4H-silicon carbide, C vacancy defect paired with vanadium at the Si position, at h-C and h-Si lattice sites, total magnetization 1 μB for q = 0 and 0 μB for q = -1 | HSE06 (remark: the spin is unsure; a lower electronic state was found; such values missed their lab check) | free-to-bound emission linewidth at 0 K (electron capture in charge state 0): 0.44 eV
m-hafnium dioxide, O vacancy defect paired with W at the Hf position (Vac<sub>O</sub>–W<sub>Hf</sub>), O site, CN = 3 (Hf), d<sub>avg</sub> = 2.08 Å, M = 2 μB (q = 0), 3 μB (q = -1), metastable at q = 0 | HSE06 (remark: the host also self-traps holes; such values missed their lab check) | emission bandwidth at 0 K for hole capture by a center of charge -1: 0.53 eV